According to r²SCAN+rVV10, the reaction HF(g) → HF(surface, split or whole) on fluorinated monoclinic ZrO2(001), with 7.5 bridging F per nm², after adsorbing 0.9 HF per nm² (1.07 nm² cell) (remark: not checked against measurements) has a mean energy change of the reaction on going from zero to this coverage of -1.52 eV.
At the r²SCAN+rVV10 level, the reaction F(g) → F(surface) on initially bare W(110), after adsorbing 7.1 F per nm² (0.85 nm² cell) (remark: this method missed its lab check) shows a mean energy change of the reaction on going from zero to this coverage of -5.08 eV.
At the rev-vdW-DF2//r²SCAN+rVV10 level, the reaction 1/2 F2(g) → F(surface) on Ru(0001) surface carrying 4.0 adsorbed fluorine atoms per nm², with no termination before adsorption (surface unit cell of 0.76 nm²) (remark: r2SCAN+rVV10 missed its lab check) shows a mean energy change of the reaction on going from zero to this coverage of -3.09 eV and an avg. reaction energy, initial coverage 1.3 nm⁻², final coverage as stated of -3.09 eV.
At the rev-vdW-DF2//r²SCAN+rVV10 level, the reaction O(surface) + 2 HF(g) → 2 F(surface) + H2O(g) on fluorinated wurtzite-phase ZnO(10-10) in a rearranged configuration carrying F, with O atoms replaced at an areal density of 2.2 nm⁻², each by 2 F (surface unit cell of 1.34 nm²) (remark: not checked against measurements; a rebuilt layer, which a real surface needn't reach) shows a mean energy change of the reaction on going from zero to this coverage of -1.19 eV and an avg. reaction energy, initial coverage 1.5 nm⁻², final coverage as stated of -1.00 eV.
At the RPBE//r²SCAN+rVV10 level, the reaction N(surface) + 3/2 Br2(g) → 3 Br(surface) + 1/2 N2(g) on initially bare AlN(10-10), after replacing 2.2 N per nm² by 3 Br each (surface unit cell of 0.93 nm²) (remark: not checked against measurements) shows a mean energy change of the reaction on going from zero to this coverage of -4.19 eV.
At the rev-vdW-DF2//r²SCAN+rVV10 level, the reaction OH(surface) + 1/2 F2(g) → F(surface) + 1/2 O2(g) + 1/2 H2(g) on OH-covered am-SiO2 in a rearranged geometry, with 1.4 × 10¹⁴ OH/cm² replaced by F (surface unit cell of 1.45 nm²) (remark: not checked against measurements; one patch of a glass that a learned potential made) shows a mean energy change of the reaction on going from zero to this coverage of -0.63 eV.
According to r²SCAN+rVV10, the reaction N(g) → N(surface) on NiAl(110) slab, initially bare, with N surface coverage of 17.3 atoms per square nanometre (surface unit cell of 0.92 nm²) (remark: this method missed its lab check; a rebuilt layer, which a real surface needn't reach) has a mean energy change of the reaction on going from zero to this coverage of -5.38 eV.
According to RPBE//r²SCAN+rVV10, the reaction N(surface) + 3/2 F2(g) → 3 F(surface) + 1/2 N2(g) on rearranged form of amorphous Si3N4 with F and NH, after replacing 1.7 N per nm² by 3 F each (1.16 nm² cell) (remark: not checked against measurements; a rebuilt layer, which a real surface needn't reach; its edge-sharing tetrahedra may be unusually reactive; one patch of a glass that a learned potential made) has a mean energy change of the reaction on going from zero to this coverage of -11.02 eV.
According to RPBE//r²SCAN+rVV10, the reaction O(g) → O(surface) on Cu(110) surface carrying 11.2 adsorbed oxygen atoms per nm², with no termination before adsorption (surface unit cell of 0.72 nm²) (remark: r2SCAN+rVV10 missed its lab check; a rebuilt layer, which a real surface needn't reach; r2SCAN+rVV10's magnetism here may be an artefact) has a mean energy change of the reaction on going from zero to this coverage of -4.09 eV.
At the rev-vdW-DF2//r²SCAN+rVV10 level, the reaction F(g) → F(surface) on initially unpassivated, dimerized diamond (100) in the symmetric (2×1) structure, after adsorbing 23.7 fluorine atoms per nm² (surface unit cell of 1.01 nm²) (remark: r2SCAN+rVV10 missed its lab check on metals; a rebuilt layer, which a real surface needn't reach; r2SCAN+rVV10's magnetism here may be an artefact) shows a mean energy change of the reaction on going from zero to this coverage of -4.10 eV.
At the r²SCAN+rVV10 level, the reaction OH(surface) + 1/2 F2(g) → F(surface) + 1/2 O2(g) + 1/2 H2(g) on hydroxylated monoclinic HfO2(001), with 7.6 bridging OH per nm², after replacing 3.8 OH per nm² by F (1.05 nm² cell) (remark: not checked against measurements) shows a mean energy change of the reaction on going from zero to this coverage of -0.78 eV.
At the rev-vdW-DF2//r²SCAN+rVV10 level, the reaction O(surface) + Cl2(g) → 2 Cl(surface) + 1/2 O2(g) on initially bare C-type (bixbyite) Y2O3(111) after 2-for-1 substitution of Cl for O at 4.6 O sites per square nanometer (surface unit cell of 1.94 nm²) (remark: not checked against measurements; a rebuilt layer, which a real surface needn't reach) shows a mean energy change of the reaction on going from zero to this coverage of -1.73 eV.
According to r²SCAN+rVV10, the reaction OH(surface) + 1/2 Br2(g) → Br(surface) + 1/2 O2(g) + 1/2 H2(g) on hydroxylated bixbyite In2O3(111), with 3.4 bridging OH per nm², after replacing 3.4 OH per nm² by Br (surface unit cell of 1.78 nm²) (remark: not checked against measurements) has a mean energy change of the reaction on going from zero to this coverage of 1.10 eV.
At the RPBE//r²SCAN+rVV10 level, the reaction 1/2 Br2(g) → Br(surface) on initially bare Pt(111), after adsorbing 11.2 Br per nm² (0.80 nm² cell) (remark: r2SCAN+rVV10 missed its lab check; a rebuilt layer, which a real surface needn't reach; r2SCAN+rVV10's magnetism here may be an artefact) shows a mean energy change of the reaction on going from zero to this coverage of -0.53 eV and an avg. reaction energy, initial coverage 7.5 nm⁻², final coverage as stated of -0.11 eV.
According to HSE06//r²SCAN+rVV10, the reaction S(surface) + 1/2 O2(g) → O(surface) + 1/2 S2(g) on monolayer MoS2, after replacing 11.5 S per nm² by O (1.40 nm² cell) (remark: not checked against measurements) has a mean energy change of the reaction on going from zero to this coverage of 0.01 eV.
At the r²SCAN+rVV10 level, the reaction O(surface) + F2(g) → 2 F(surface) + 1/2 O2(g) on initially clean α-Al2O3(0001) after 1:2 replacement of oxygen by fluorine (2.9 O nm⁻² replaced) (surface unit cell of 1.37 nm²) (remark: not checked against measurements) shows a mean energy change of the reaction on going from zero to this coverage of -6.10 eV.